First-principles data

(112̄0) Cu₆InSn surface [P6̄m2], thickness t = 13.6 Å
functional: HISS
remark: doubtful: it includes the strain energy of another functional's geometry
surface formation energy: 1.17 J m-2

(112̄0) CsPrS₂ surface [R3̄m], thickness t = 8.4 Å
functional: DFT (PBEsol)
surface formation energy: 0.56 J m-2

(101̄1) hexagonal yttria surface [P3̄m1], thickness t = 11.1 Å
functional: r2SCAN+D3(BJ)
surface formation energy: 2.31 J m-2
experimental value: Y2O3 (cubic, Ia-3): mean surface energy = 1.66 J/m² (surface enthalpy)

(101̄0) CoNi₂Zn surface [R3̄m], thickness t = 3.6 Å
functional: DFT (r2SCAN)
surface formation energy: 1.95 J m-2

(010) InAl₂P₂As surface [Cm], thickness t = 6.0 Å
functional: DFT (PBEsol)
surface formation energy: 0.87 J m-2

(010) Ca₆AuZn₅ surface [Cmmm], thickness t = 15.3 Å
functional: PET-OMat-S (machine-learned potential)
surface formation energy: 0.57 J m-2

TiNbCAs [P-6m2], (11-20) surface, 8.1 Å film
functional: DFT (r2SCAN)
remark: doubtful: it includes the strain energy of another functional's geometry
surface formation energy: 2.29 J m-2

(110) Sr₃Pd₂As₃ surface [Cmcm], thickness t = 8.1 Å
functional: rev-vdW-DF2
remark: doubtful: it includes the strain energy of another functional's geometry
surface formation energy: 1.06 J m-2

(001) Ir₅Rh₄ surface [Immm], thickness t = 22.8 Å
functional: DFT (r2SCAN)
surface formation energy: 3.05 J m-2

(101̄0) Ag₂CrO₂ surface [P3̄m1], thickness t = 5.0 Å
functional: MS-B86bl
remark: doubtful: it includes the strain energy of another functional's geometry
surface formation energy: 0.96 J m-2

CaWO₄ (calcium tungsten oxide) [I4₁/amd], (100) face, thickness t = 7.4 Å
functional: MACE-MPA-0 (machine-learned potential)
surface formation energy: 0.37 J m-2

(010) Ba₆PtAs₂ surface [C2/m], thickness t = 6.9 Å
functional: DFT (r2SCAN)
remark: doubtful: it includes the strain energy of another functional's geometry
surface formation energy: 0.49 J m-2

(110) MgAu₂Bi surface [P4/mmm], thickness t = 9.7 Å
functional: PET-OMat-S (machine-learned potential)
surface formation energy: 0.53 J m-2

(112̄0) Hf₄InC₂Sb surface [P6̄m2], thickness t = 8.3 Å
functional: hybrid DFT (HSE06)
remark: doubtful: it includes the strain energy of another functional's geometry
surface formation energy: 2.05 J m-2

CaPdCd [Pnma], (010) surface, 8.6 Å film
functional: optB88-vdW
remark: doubtful: it includes the strain energy of another functional's geometry
surface formation energy: 1.00 J m-2

(112̄0) Mg₂Cd₃S₃Se₂ surface [R3m], thickness t = 8.3 Å
functional: DFT (r2SCAN)
surface formation energy: 0.45 J m-2